Computed values

We ran HSE06+D3 on hexagonal NiO2 [#186] and found that its average electron effective mass is 0.85 m0.
We ran MGGAC on rhombohedral RhIn3Na4Se8 [#166] and found that its average electron effective mass is 0.48 m0.
When monoclinic Ge3S2I2 [#12] is calculated with GAM, the average electron effective mass is 0.24 m0.
We ran OFR2 on Ca2CdO3 [Immm] and found that its average electron effective mass is 0.33 m0.
When K7LiO4 [P-43m] is calculated with GGA-PBEsol, the average electron effective mass is 0.41 m0.
We ran GGA-PBEsol on trigonal Zn3Hg2CdTe6 [#157] (remark: doubtful: the gap is so narrow that the bands may be inverted) and found that its average electron effective mass is 0.03 m0.
When monoclinic Sn2HfS6 [#12] is calculated with r²SCAN, the average electron effective mass is 0.77 m0.
When WZ AlAs is calculated with SG4, the average electron effective mass is 0.29 m0. Measurements on AlAs (F-43m) find an electron mass of 0.71 m_e (low temperature).
When Cs2NiBr5 [I4mm] is calculated with HLE16, the average electron effective mass is 3.27 m0.
We ran r²SCAN on monoclinic AlGa2As3 [#9] and found that its average electron effective mass is 0.17 m0.
When rhombohedral ZnCd3STe3 [#160] is calculated with GGA-PBEsol (remark: doubtful: the gap is so narrow that the bands may be inverted), the average electron effective mass is 0.06 m0.
When triclinic BiTeSeCl4 [#2] is calculated with vdW-DF-cx (remark: doubtful), the average electron effective mass is 5.52 m0.
When a 2D form of monoclinic Zr2Hf3S4Se6 [#8] (1 layer thick) is calculated with r2SCAN+D3(BJ)+SOC (remark: doubtful), the average electron effective mass is 0.40 m0.
When a 2D form of rhombohedral SbSeCl [#166] (N = 2 layers) is calculated with HSE06+D3, the average electron effective mass is 0.19 m0.
When tetragonal Mg2KCsSb2 [#99] is calculated with HSE, the average electron effective mass is 0.28 m0.
We ran vdW-DF-C09 on cubic InRhZrMg [#216] and found that its average electron effective mass is 0.70 m0.
When orthorhombic Ga3In2PAs4 [#44] is calculated with r²SCAN, the average electron effective mass is 0.04 m0.
When a 2D form of monoclinic SnZrHf2S8 [#12] (1 layer thick) is calculated with HSE06+D3(BJ), the average electron effective mass is 0.37 m0.
When tetragonal NaRbSe [#129] is calculated with r²SCAN, the average electron effective mass is 0.26 m0.
When CaTi2O5 [P-1] is calculated with LDA+U (remark: doubtful), the average electron effective mass is 1.32 m0.
When a 2D form of monoclinic Mo2W3S7Se3 [#8] (N = 2 layers) is calculated with HISS+SOC, the average electron effective mass is 0.30 m0.
We ran GGA-PBEsol on Pb4CdS2Se3 [Cm] (remark: doubtful) and found that its average electron effective mass is 0.13 m0.
We ran r²SCAN on monoclinic Cd5ZnSe3TeS2 [#6] and found that its average electron effective mass is 0.11 m0.
When Ba2Se3S [P1] is calculated with GGA-PBEsol (remark: doubtful), the average electron effective mass is 0.18 m0.